Simulation summary

According to MACE-MPA-0 (machine-learned potential), Ti substituting for Ta (site 2 of 2) in YLuTa2O8 [P2] (1 in 4) has a substitution energy of 1.53 eV.
According to PBE+D3(BJ), the point defect P_{S} (site 1 of 5) in Hf2Sn2Se3S5 [No. 1] (1 of 10 replaced) has a substitution energy of 2.57 eV.
According to PBEsol, the point defect W_{Mo} in NbMoN2 [No. 187] (1 of 9 replaced) has a substitution energy of 0.34 eV.
According to r2SCAN, the point defect Hf_{Sb} (site 1 of 2) in GeBi2Sb2Te7 [No. 156] (1 of 6 replaced) (remark: doubtful: it includes the strain energy of another functional's geometry) has a substitution energy of -1.49 eV.
At the r2SCAN level, the point defect Nb_{Zr} (site 2 of 4) in ordered Hf0.125Zr0.875N [No. 12] (1 of 14 replaced) shows a substitution energy of 1.53 eV.
According to MACE-MPA-0+D3(BJ) (machine-learned potential), the point defect Al_{Zn} (site 2 of 2) in ordered Mg0.5Zn0.5O [No. 156] (1 of 8 replaced) has a substitution energy of -2.75 eV.
According to r2SCAN, Mn substituting for Li (site 1 of 2) in Li2TaNbO6 [R3] (1 in 8) has a substitution energy of 2.35 eV.
According to PBE, C substituting for N (next to 6 Nb) in ZrNbN2 [P-3m1] (1 in 16) has a substitution energy of 0.95 eV.
According to LDA, the point defect Ni_{Al} (next to 10 Al and 3 Co) in Co2Al5 [No. 194] (1 of 20 replaced) (remark: doubtful: it includes the strain energy of another functional's geometry) has a substitution energy of 0.71 eV.
At the PBE level, Pb substituting for Al in CuAu-ordered InAlAs2 [P-4m2] (under +3% of biaxial strain in the (001) plane, 1 in 8) shows a substitution energy of 1.40 eV.
At the SevenNet-0 (machine-learned potential) level, the point defect In_{Ga} in ordered Ga0.4Al0.6 [No. 12] (1 of 12 replaced) shows a substitution energy of 0.44 eV.
At the rev-vdW-DF2 level, the point defect Mo_{Nb} in rock-salt niobium carbide [No. 225] (1 of 16 replaced) (remark: doubtful: it includes the strain energy of another functional's geometry) shows a substitution energy of 1.34 eV.
According to r2SCAN, Sr substituting for La in alpha-ThSi2-type LaSi2 [I41/amd] (1 in 10) has a substitution energy of 0.84 eV.
At the SevenNet-0 (machine-learned potential) level, the point defect Ti_{Hf} (next to 2 C and 4 N) in Hf2CN [No. 2] (1 of 16 replaced) shows a substitution energy of 0.36 eV.
At the SevenNet-0 (machine-learned potential) level, Ni substituting for Be (4-fold site) in CaBe2Ge2 [Cmme] (1 in 12) shows a substitution energy of -0.98 eV.
According to r2SCAN, the point defect Zr_{Nb} in ordered Ta0.8Nb0.2N [No. 187] (1 of 4 replaced) has a substitution energy of -0.21 eV.
At the rev-vdW-DF2 level, Co substituting for Si (next to 4 Ge) in SiGe [Amm2] (under -1.2% of biaxial strain in the (100) plane ({110} on the underlying cubic axes), 1 in 16) (remark: doubtful: it includes the strain energy of another functional's geometry) shows a substitution energy of 1.30 eV.
According to PET-OMAD-S (machine-learned potential), the point defect Mo_{W} in IrWO5 [No. 38] (1 of 4 replaced) has a substitution energy of 0.56 eV.
At the MACE-MPA-0 (machine-learned potential) level, the point defect Mn_{Ni} in Ni2TlS2 [No. 139] (1 of 10 replaced) shows a substitution energy of -1.06 eV.
At the PET-MAD-S 1.6 (machine-learned potential) level, the point defect Cd_{Mg} in Mg2Sc [No. 194] (1 of 16 replaced) shows a substitution energy of -0.33 eV.
According to SevenNet-l3i5 (machine-learned potential), the point defect Ga_{Sn} (site 3 of 4) in ordered Sn0.5Ge0.5 [No. 156] (1 of 16 replaced) has a substitution energy of 0.01 eV.
At the PBE level, the point defect Cu_{Zn} in ordered Mg0.5Zn0.5Se [No. 166] (1 of 7 replaced) shows a substitution energy of 1.23 eV.
According to PBE, Ag substituting for Zn (3-fold site) in Zn2SnSiO6 [R3] (1 in 8) has a substitution energy of 3.57 eV.
According to rVV10, the point defect S_{N} (next to 3 In and 3 Ti) in Ti2InN3 [No. 164] (1 of 12 replaced) (remark: doubtful: it includes the strain energy of another functional's geometry) has a substitution energy of 1.26 eV.
At the PBE level, Zr substituting for Y in YSeH [P-6m2] (under +0.5% of biaxial strain in the (0001) plane (on the ordered crystal's own axes), 1 in 8) (remark: doubtful) shows a substitution energy of 2.22 eV.
At the optB88-vdW level, Al substituting for Si (next to 2 Ge, 1 Ir and 5 Ni) in IrNi3GeSi3 [Pm] (1 in 12) (remark: doubtful: it includes the strain energy of another functional's geometry) shows a substitution energy of -0.42 eV.
At the PBEsol level, the point defect Sn_{Al} (site 2 of 2) in GaAl2N3 [No. 156] (1 of 8 replaced) shows a substitution energy of 4.97 eV.
At the PET-OMat-S (machine-learned potential) level, the point defect Zr_{Hf} in monoclinic hafnium oxide (1 of 8 replaced) shows a substitution energy of 0.33 eV.
At the LDA level, the point defect S_{Se} (site 1 of 3) in In2Ga2Se3Te [No. 156] (1 of 12 replaced) (remark: doubtful: it includes the strain energy of another functional's geometry) shows a substitution energy of -0.29 eV.
According to r²SCAN+SOC, the point defect Ge_{Al} in InAlO3 [No. 161] (1 of 8 replaced) has a substitution energy of 5.73 eV.
At the rev-vdW-DF2 level, the point defect Bi_{Zn} in ZnSiPAs [No. 160] (1 of 7 replaced) shows a substitution energy of 2.02 eV.
According to PBEsol, the point defect P_{C} in TiHfCN [No. 160] (1 of 7 replaced) has a substitution energy of 1.24 eV.